[LDA] MoS₂ (4 ML, layer sequence AbA BcB AbA BcB), notation starts at the bottom, capitals mark anions, charge added by symmetric dual gating, carriers thermalized at 300 K, structure kept fixed (remark: not checked against measurements): fraction of free carriers localised on layer 3 from the bottom at a hole concentration of 1×10¹³ cm⁻² = 0.35, fraction of free carriers localised on layer 4 from the bottom at a hole concentration of 1×10¹³ cm⁻² = 0.11, fraction of free carriers localised on layer 1 from the bottom at a hole concentration of 0.3×10¹³ cm⁻² = 0.11, fraction of free carriers localised on layer 2 from the bottom at a hole concentration of 0.3×10¹³ cm⁻² = 0.44, fraction of free carriers localised on layer 3 from the bottom at a hole concentration of 0.3×10¹³ cm⁻² = 0.36, fraction of free carriers localised on layer 4 from the bottom at a hole concentration of 0.3×10¹³ cm⁻² = 0.10
[r2SCAN+rVV10] 4-layer stack of BN in Ab Bc Ab Bc stacking, notation starts at the bottom, capitals mark anions, charge added by symmetric dual gating, carriers thermalized at 300 K, structure kept fixed (remark: not checked against measurements): fraction of free carriers localised on layer 3 from the bottom at a hole concentration of 1×10¹³ cm⁻² = 0.29, fraction of free carriers localised on layer 4 from the bottom at a hole concentration of 1×10¹³ cm⁻² = 0.17, fraction of free carriers localised on layer 1 from the bottom at a hole concentration of 0.3×10¹³ cm⁻² = 0.52, fraction of free carriers localised on layer 2 from the bottom at a hole concentration of 0.3×10¹³ cm⁻² = 0.08, fraction of free carriers localised on layer 3 from the bottom at a hole concentration of 0.3×10¹³ cm⁻² = 0.31, fraction of free carriers localised on layer 4 from the bottom at a hole concentration of 0.3×10¹³ cm⁻² = 0.09